Computed values

La3Ir2Zn [Pnma] by r2SCAN => Drude plasma energy ħΩ_p 1.95 eV, √⟨v_F²⟩ 2.15 ×10⁵ m/s, interconnect figure of merit ρλ 30.2 ×10⁻¹⁶ Ω m², lowest Drude plasma frequency 1.86 eV, ωp,max 2.03 eV, ρ × λ (best axis) 26.4 ×10⁻¹⁶ Ω m²
Ag4Au2In [C2/m] by r2SCAN => Drude plasma energy ħΩ_p 7.16 eV, √⟨v_F²⟩ 11.4 ×10⁵ m/s, interconnect figure of merit ρλ 11.4 ×10⁻¹⁶ Ω m², lowest Drude plasma frequency 5.48 eV, ωp,max 8.16 eV, ρ × λ (best axis) 9.02 ×10⁻¹⁶ Ω m²
CaPtAl4 [Pmma] by r2SCAN => Drude plasma energy ħΩ_p 3.13 eV, √⟨v_F²⟩ 5.85 ×10⁵ m/s, interconnect figure of merit ρλ 32.9 ×10⁻¹⁶ Ω m², lowest Drude plasma frequency 2.92 eV, ωp,max 3.37 eV, ρ × λ (best axis) 29.7 ×10⁻¹⁶ Ω m²
Sr4SbP2 [I-42d] by r²SCAN+rVV10 => Drude plasma energy ħΩ_p 1.69 eV, √⟨v_F²⟩ 1.87 ×10⁵ m/s, interconnect figure of merit ρλ 37.1 ×10⁻¹⁶ Ω m², lowest Drude plasma frequency 1.64 eV, ωp,max 1.71 eV, ρ × λ (best axis) 36.4 ×10⁻¹⁶ Ω m²
LaMgRh4 [F-43m] by r2SCAN => Drude plasma energy ħΩ_p 4.01 eV, √⟨v_F²⟩ 3.80 ×10⁵ m/s, interconnect figure of merit ρλ 12.2 ×10⁻¹⁶ Ω m²
Cu7Au3Al4 [C2/m] by r2SCAN => Drude plasma energy ħΩ_p 6.86 eV, √⟨v_F²⟩ 9.39 ×10⁵ m/s, interconnect figure of merit ρλ 10.1 ×10⁻¹⁶ Ω m², lowest Drude plasma frequency 6.34 eV, ωp,max 7.63 eV, ρ × λ (best axis) 8.57 ×10⁻¹⁶ Ω m²
ZrNiIr [P63/mmc] by r2SCAN => Drude plasma energy ħΩ_p 4.42 eV, √⟨v_F²⟩ 4.61 ×10⁵ m/s, interconnect figure of merit ρλ 12.3 ×10⁻¹⁶ Ω m², lowest Drude plasma frequency 4.15 eV, ωp,max 4.90 eV, ρ × λ (best axis) 9.98 ×10⁻¹⁶ Ω m²
CeTc4P2 [Cmmm] by r2SCAN => Drude plasma energy ħΩ_p 1.85 eV, √⟨v_F²⟩ 1.45 ×10⁵ m/s, interconnect figure of merit ρλ 28.2 ×10⁻¹⁶ Ω m², lowest Drude plasma frequency 1.18 eV, ωp,max 2.11 eV, ρ × λ (best axis) 22.6 ×10⁻¹⁶ Ω m²